DFT results

We ran rev-vdW-DF2 on *CH$_{3}$C(CH)C(CH$_{2}$)CH$_{3}$ → *CH$_{3}$C(C)C(CH$_{2}$)CH$_{3}$ + *H over Ru(0001) and found that its C–H distance in the transition state, breaking bond is 1.59 Å, its transition-state imaginary-mode wavenumber with immobile slab atoms, sign dropped is 801 1/cm, its transition-state net Bader charge of the adsorbate is -0.71 e and its ZPE correction to the forward barrier is -0.10 eV.